DFT results

| compound | method | remark | result |
|---|---|---|---|
| Im-3m Cr(110) on F-43m GaAs(110) | r2SCAN+rVV10 | this method failed a lab check: work of separation | W_sep 2.81 J m⁻² |
| P4/nmm BiOF(001) on Ia-3 Lu2O3(100) | r2SCAN+rVV10 | - | W_sep 1.01 J m⁻²; shortest interatomic distance across the interface 2.14 angstrom; dipole-induced potential shift at the interface -0.301 eV |